Calculated properties

| Formula | System | Theory | Remark | Distance from the Cu solute to the nearest Si atom [Å] | Bader charge of solute Cu [e] | Voronoi cell volume of the Cu solute [Å³] |
|---|---|---|---|---|---|---|
| interstitial Cu at the Σ19 (331)[1-10] symmetric tilt grain boundary in diamond-cubic Si | most stable site, charge +1, one solute atom per 0.97 nm² | r²SCAN | no finite-size charge correction | 2.46 | 0.20 | 19.9 |